Calculated properties

| compound | system | method | nearest-neighbour distance from the molecule's C to surface W [Å] | vertical distance of the precursor's La above the undisturbed layer's highest heavy atom [Å] | Q_Bader(adsorbate) [e] |
|---|---|---|---|---|---|
| clean (110) surface of tungsten | tris(cyclopentadienyl)lanthanum adsorbed on a full inhibitor layer of (dimethylamino)trimethylsilane (bound by SiMe3(NMe2) → SiC5H14N* + ½ H2; 2.0 per nm²), less one molecule per cell,, 1.48 nm² periodic slab model | r2SCAN+rVV10 | 2.13 | -0.3 | -1.16 |